## trigonal TaNbMo2C2 (space group P3m1, no. 156)
optB88-vdW results
D(E) averaged from about 0.4 eV below to about 0.4 eV above EF: 0.395 states/eV per atom

## tetragonal InAgGa2S4 (space group I4/m, no. 87)
r²SCAN results
volume per atom: 22 Å³ per atom

## tetragonal Ba3Ti2O6 (space group I4/mmm, no. 139)
SevenNet-l3i5 (machine-learned potential) results
C44: 41.41 GPa
Poisson's ratio νH in the Hill approximation: 0.277
longitudinal acoustic velocity (polycrystalline average): 5.380 km s⁻¹
transverse sound velocity vt of the polycrystalline aggregate: 2.990 km s⁻¹
elastic Debye temperature θD: 390.8 K

## monoclinic CoP2O7 (space group C2, no. 5), point defect V_P[0], 30-site supercell
PBE0-1/3 results
net magnetic moment of the simulation cell (spin only): 6 μ_B
largest local spin magnetic moment μ_spin: 1.337 μ_B

## orthorhombic PtCu5Zn6 (space group Immm, no. 71), (001) face, 5.7 Å thick film
HSE06 results
remark: doubtful: it includes the strain energy of another functional's geometry
surface energy γ: 1.3 J/m²

## tetragonal Au4Cu4Ge (space group I4/mmm, no. 139), (001) face, 7.5 Å thick film
HSE06 results
remark: doubtful: it includes the strain energy of another functional's geometry
surface energy γ: 1.0 J/m²

## rhombohedral LaCuO3
PBEsol+U results
D(E) averaged from about 0.4 eV below to about 0.4 eV above EF: 0.270 states/eV per atom

## tetragonal ZrTiFe2Ir2Al2 (space group P-4m2, no. 115), point defect Zn_Fe, substituted fraction x = 1/8
PBEsol results
substitutional energy: 0.6 eV